Simulation summary

According to one-shot HSE06 on r2SCAN+rVV10 orbitals and geometries, a free-standing (001) slab of polar orthorhombic (Pca21) ZrO<sub>2</sub> with 6 cation layers (polar direction [001], HF taken up on top and bottom (2 each per 27 Å² cell), faces identified by the polarization of the freshly cut slab) (remark: not checked against measurements; the film left that phase as it relaxed, and what it became depends on the search) has an excess energy per surface area (mean of both faces, relative to the crystal and free HF at 0 K) of -1.084 J/m² and an energy relative to the bulk monoclinic (P21/c) phase and free HF at 0 K of -238.7 meV per cation. According to PBEsol on r2SCAN+rVV10 geometries, a free-standing (101) slab of polar orthorhombic (Pca21) Hf<sub>0.5</sub>Zr<sub>0.5</sub>O<sub>2</sub> with 8 cation layers (polar axis c, Hf and Zr in alternate planes, at +3% biaxial strain, with 1 × (OH⁻ added on the positive face and H⁺ added on the negative face) per 39 Å² cell) (remark: not checked against measurements; includes the effect of the field from its faces' net charge) has an excess energy per surface area (mean of both faces, relative to the equally strained crystal and free H2O at 0 K) of 1.150 J/m², an energy relative to the bulk monoclinic (P21/c) phase without strain and free H2O at 0 K of 470.2 meV per cation and an energy change from the bare film (per pair of charges put on the faces, taking up H2O, negative if favorable) of -2.251 eV. At the PBEsol on r2SCAN+rVV10 geometries level, a free-standing (111) film of 5 cation layers cut from polar orthorhombic (Pca21) HfO2 (polar axis c, with 2 H2O taken up on each face per 45 Å² cell) (remark: not checked against measurements; includes the effect of the field from its faces' net charge) shows an excess energy per surface area (mean of both faces, relative to the crystal and free H2O at 0 K) of 0.432 J/m² and an energy relative to the bulk monoclinic (P21/c) phase and free H2O at 0 K of 181.0 meV per cation.